{"formula": "ordered HfSn0.5Si0.5O4", "sg": "I-4m2", "case": "-4.5% (110) biaxial strain, out-of-plane dimension fixed", "xc": "r2SCAN meta-GGA", "mean electron mass [m_e]": 0.62}
{"formula": "ordered In0.25Ga0.25Al0.5P", "sg": "Pm", "xc": "r2SCAN meta-GGA", "mean electron mass [m_e]": 0.29}
{"formula": "ordered MgGe0.5Sn0.5N2", "sg": "Pc", "case": "+2% (001) biaxial strain, out-of-plane dimension fixed", "xc": "DFT (PBE)", "mean electron mass [m_e]": 0.18}
{"formula": "LiAlS2", "sg": "Pmmm", "xc": "DFT (PBEsol)", "mean electron mass [m_e]": 0.51}
{"formula": "W4SeS7", "sg": "Cm", "case": "-1.6% biaxial strain in the (100) plane", "xc": "GFN1-xTB (tight binding)", "remark": "doubtful", "mean electron mass [m_e]": 0.66}
{"formula": "ScAl3O6", "sg": "R3", "xc": "WC", "mean electron mass [m_e]": 2.46}
{"formula": "Ga2Se3", "sg": "P6_122", "case": "at p = 1.5 GPa", "xc": "DFT (PBEsol)", "remark": "doubtful", "mean electron mass [m_e]": 0.12}
{"formula": "Sc3AlO6", "sg": "R3", "xc": "r2SCAN meta-GGA", "remark": "doubtful", "mean electron mass [m_e]": 2.40}